DFT results

According to transition-state theory on HSE06-D3(BJ)//r2SCAN+rVV10, the reaction O-H* + GeMe4 → O-GeMe3* + CH4 (first ligand exchange) on (101)-oriented alpha-cristobalite SiO$_{2}$ with a silanol number of 4.9 OH/nm2 (all single silanols) (1.63 nm² cell) (remark: r2SCAN+rVV10 missed its lab check on barriers) has a log10(k$_{f}$/s⁻¹) at 300 °C starting from the adsorbed pre-reaction complex of -3.2 and a log10(k$_{f}$/s⁻¹) at 400 °C starting from the adsorbed pre-reaction complex of -1.0.
According to DD-PBE0 on HSE06 geometries, the fluorine-lithium pair ($\mathrm{F_{O}}$–$\mathrm{Li_{Zn}}$) in InGaZnO$_{4}$ (indium gallium zinc oxide) (No. 10) (Ga and Zn ordered in rows, charge +2, spin 1, on the O site with 3 In and 1 Zn at a mean 2.12 Å, about C1 symmetry, nucleus: Ga with 5 O at 1.87 to 2.11 Å, 1.91 Å from the atom with the most spin) (remark: the isotropic part lacks core polarization) has a ⁶⁹Ga isotropic hyperfine coupling of -40.5 MHz and a dipolar hyperfine coupling T(⁶⁹Ga) (A∥ = A$_{iso}$ + 2T) of 0.52 MHz.
According to rev-vdW-DF2 on r2SCAN+rVV10 geometries, one H2 molecule on free-standing monolayer h-BN with a triangular nine-atom hole (six B and three N) whose 9 rim atoms each carry one H (remark: r2SCAN+rVV10 missed its lab check on the few such cases measured) has a physisorption binding energy E$_{b}$ (negative for a bound state) of -0.082 eV.
According to rev-vdW-DF2, the C(CHCH)CHCHCHCHCH ring adsorbed on Ru(10$\bar{1}$5) has a net atoms-in-molecules (AIM) charge of the adsorbate of -0.82 e, an adsorption-induced work function change at a coverage of one adsorbate per 1.35 nm² of -0.63 eV and a highest harmonic vibrational frequency of the adsorbate of 3070 cm^-1.
According to PBEsol on HSE06 geometries, B on Si's site next to interstitial Mn in diamond cubic Si (Fd-3m) (charge 0, spin 2, about Cs symmetry, nucleus: Mn with 1 B at 2.25 Å and 9 Si at 2.41 to 2.81 Å, part of the defect and with the most spin) has a spin-up minus spin-down electron count in the atom's Voronoi cell of 2.974 electrons.
According to optB88-vdW//rev-vdW-DF2, MoCp(CO)2(NO) adsorbed on Mo(110) (remark: the same calculation in rev-vdW-DF2 missed its lab check on binding energies; some starts fell apart, so it may be short-lived) has a Gibbs adsorption energy within the harmonic approximation at 200 °C and 10 Pa of -4.37 eV, a Gibbs adsorption energy within the harmonic approximation at 300 °C and 10 Pa of -4.02 eV and a Gibbs adsorption energy within the harmonic approximation at 400 °C and 10 Pa of -3.68 eV.
At the r2SCAN+rVV10 level, the reaction Hf(NMe2)2* + F* + HNMe2(g) → Hf(NMe2)3* + HF(g) at a top Hf atom (originally bonded to 5 F and 1 O) on amorphous HfO$_{2}$ surface with an F coverage of 6.7 nm⁻² (1.19 nm² cell) (remark: not checked against measurements; one patch of a glass that a learned potential made; the surface is metastable, as it has a lower form) shows a reaction energy of the ligand's uptake of 1.36 eV.
At the harmonic transition-state theory on rev-vdW-DF2 level, CH$_{3}$CH(CH$_{3}$)NCHCH$_{3}$_ads → CH$_{3}$CH(CH$_{3}$)NCCH$_{3}$_ads + H_ads on silicon-terminated CoSi$_{2}$(111) (remark: this method missed its lab check on barriers; the barrier may be too low, as DFT didn't follow the whole path) shows a log10 of the forward rate constant in s⁻¹ at 200 °C of 9.2, a log10 of the forward rate constant in s⁻¹ at 300 °C of 10.0, a log10 of the forward rate constant in s⁻¹ at 400 °C of 10.5, a lg(k$_{rev}$/s⁻¹) at 300 °C, site-normalised, unit coverages of 4.7 and a log10 of the reactive sticking probability at 300 °C of 0.0.
According to ωB97M-V//r2SCAN+rVV10, the reaction Ru(chd)(CO)2* + H2 → RuH(CO)2(chd·H)* (and then RuC8H10O2 leaves to the gas) on amorphous Si3N4 with 4.3 NH2 and 4.3 NH per nm², carrying the product of Ru(chd)(CO)3 → Ru(chd)(CO)2* + CO (1.16 nm² cell) (remark: not checked against measurements; its edge-sharing tetrahedra may be unusually reactive; one patch of a glass that a learned potential made; the slab has a lower form) has a ΔE‡ (from the adsorbed state) of 0.85 eV, a TS energy relative to separated reactants of 0.62 eV, a reaction energy with the products still adsorbed, referenced to the separated reactants of -0.20 eV, a reaction energy between isolated reactants and isolated products of 0.59 eV and a desorption energy E$_{des}$ of the gas-phase product of 0.79 eV.
At the RPBE//rev-vdW-DF2 level, CHOH_ads → COH_ads + H_ads on silicon-terminated TaSi$_{2}$(10$\bar{1}$2) (remark: the surface itself rearranges) shows an activation energy from the adsorbed reactant of 0.62 eV.